Computed values

PBEsol predicts that CsCl-structured RuAl(110) on both sides of 28.6 O atoms per square nanometre (written bottom/top, parallel close-packed rows) (remark: the same calculation in r2SCAN missed its lab check; an idealized interface; the parted faces rebuild; a lower structure may exist) has a lowest work of separation over all cuts of 2.48 J m-2.
LAK on r2SCAN geometries gives an O atom (neighbours Ga at 1.85 Å (which has 3 O), Ga at 1.88 Å (4 O), Zn at 2.01 Å (4 O); 2.07 Å from the defect) at an O vacancy (charge +1; the missing O was bonded to 1 Ga and 3 Zn; nearest metals Ga at 1.6 Å, Zn at 2.3 Å, Zn at 2.4 Å, Zn at 2.5 Å and Ga at 3.5 Å) in amorphous gallium zinc oxide with an atomic Ga:Zn ratio of 1:2 (remark: not checked against measurements; a learned potential made the glass; this form is never the stable one in HSE06) a ¹⁷O isotropic hyperfine coupling constant of -27.5 MHz, a ¹⁷O HFC tensor principal value of least magnitude of -18.3 MHz, a principal ¹⁷O HFCC (middle in magnitude) of -18.5 MHz and a principal ¹⁷O HFCC (largest in magnitude) of -45.7 MHz.
r2SCAN+rVV10//rev-vdW-DF2 gives HF adsorbed on Ni/Si-terminated NiSi(010) (axes b < a < c) (remark: the same calculation in rev-vdW-DF2 missed its lab check on binding energies) a free energy of adsorption with harmonic vibrational contributions at 200 °C and 10 Pa of 0.64 eV, a free energy of adsorption with harmonic vibrational contributions at 300 °C and 10 Pa of 0.83 eV and a free energy of adsorption with harmonic vibrational contributions at 400 °C and 10 Pa of 1.01 eV.
rev-vdW-DF2 gives SiH adsorbed on Co/Si-terminated CoSi(100) (periodic surface cell of 1.17 square nanometres) (remark: at best metastable in rev-vdW-DF2) a φ (coverage 11.1 nm⁻²) of 4.53 eV and a Δq_Bader per adsorbate (mean, negative for electron gain) at 11.1 nm⁻² of 0.15 e.
PBE0-D3(BJ)/SMD//B3LYP-D4 with no outer waters gives the aqueous conversion of [In(HO2)2(H2O)5]⁺ (capped octahedral, singlet, ligand bound by 2 O, protonated at O ×2) to [In(HO2)2(H2O)4]⁺ (octahedral, singlet, ligand bound by 2 O, protonated at O ×2) (balanced by liquid water; ligand, in any protonation state: peroxide) (remark: not checked against measurements) a standard Gibbs energy change (ΔG°, 25 °C) of -24.0 kJ/mol.
r2SCAN+rVV10 with PBEsol's Born charges and ε∞ gives rutile TiO2 ((111) film clamped to the lattice of RuO2, space group C2/m, the ideal rutile cell's axes a ≤ b, single domain at 0 K and fixed strain) (remark: this method missed its lab check; undoped rutile TiO2 comes out much too soft) a directionally averaged static relative permittivity εr of 210, a static k value in the film thickness direction of 251, an εs along a of 129, a static κ along the b axis of 129 and a c-axis static dielectric constant of 373.
r2SCAN predicts that interstitial H in cubic La2O3 (Ia-3) has a QTAIM charge of the H atom with the defect in the +1 charge state of 0.55 e and a QTAIM charge of the H atom with the defect in the -1 charge state of -0.65 e.
PBE0-D3(BJ)/SMD//B3LYP-D4 gives the aqueous cleavage of the Si-N bond of Si(NHSiH3)2(NH2)-NH2 (a cluster model of silicon nitride) by water (helped by H2PO4⁻) (3 further explicit waters, etchant at 1 mol/L, associative path) (remark: this method missed its lab check) a Gibbs energy of the third reaction intermediate (adduct) minus the summed Gibbs energies of the individual reactants at 25 °C of -0.9 kJ/mol, a G_rel of the 4th intermediate (adduct, 25 °C, separated reactants as reference) of -18.0 kJ/mol, a Gibbs free energy of the fifth transition state (Si–O bond cleavage) relative to the separated reactants at 25 °C of 27.5 kJ/mol, a Gibbs free energy of the fifth intermediate (adduct) relative to the separated reactants at 25 °C of -20.6 kJ/mol, a ΔG(TS6, Si–N cleavage) vs. separated reactants at 25 °C of -0.5 kJ/mol and a product-complex free energy at 25 °C, referenced to the free reactants of -56.3 kJ/mol.